Calculations on Li₄CoAuIn₂ (R3m) with DFT-PBE yield an electronic DOS in a window of about ±0.2 eV centered on the Fermi energy of 0.557 states/eV per atom, a DOS spin polarization near E_F of -29.19 % and a max. atomic spin moment m_s of 0.717 μB.